Computed values

According to r²SCAN, Ti6CuTe2 in P-62m has a volume of 18 Å^3/atom.
At the GGA-PBEsol level, a (110) film of Sr2Au2Bi (about 14 Å thick (on the ordered crystal's own axes), with Ba for the outermost Sr) shows an average nearest-neighbor distance of 2.983 Å, a separation of the outermost nuclei along the surface normal of 12.15 Å and a first-neighbor distance from a substitutional site to the film's host atoms of 3.177 Å.
At the GGA-PBEsol level, MoMn2Ga in P4/mmm shows a total magnetic moment per atom of 0.2 μB per atom.
At the HSE level, Cd substituting for Sn in Sn6SiO8 in I-4m2 (1 in 12) shows a calculated largest eigenvalue gap in the neighborhood of the Fermi level of 1.361 eV and a calculated E_LUMO − E_HOMO of 1.361 eV.
At the HSE06+D3 level, W2MoS4Te2 in Cm shows a calculated energy band gap of 1.3 eV.
According to EAM (force field), a (10-10)-oriented Ti5Ta surface in P-62m (4.3 Å slab) has a γ_surf of 1.5 J m-2.
At the HSE level, Sn substituting for As in La2PdZnAs2O2 in P-4m2 (1 in 8) shows a near-Fermi-level density of states (DOS, window half-width ≈ 0.4 eV) of 0.203 states/eV per atom.
At the OFR2 level, a neutral C vacancy (next to 1 Hf and 5 Ti) in HfTiC2 in P4/nmm (32-atom cell, from the pure elements) (remark: doubtful: it includes the strain energy of another functional's geometry) shows a ΔEf of 1.4 eV.
According to GGA-PBEsol, Cu3SbTeS3 in Cm has a volume of 21 Å^3/atom.
According to HSE, the (001) surface of FeCo2 in C2/m (15.8 Å film) has an E_vac − EF of 3.8 eV.
According to GGA-PBEsol, a (101) film of Ca2ScPd3 (about 10 Å thick (on the ordered crystal's own axes), with Sr for the outermost Ca) has a calculated energy band gap of 0.0 eV.
According to r²SCAN, Al substituting for B in Sc2Rh5GaB2 in P4/mbm (1 in 8) has a ΔE_sub of 0.8 eV.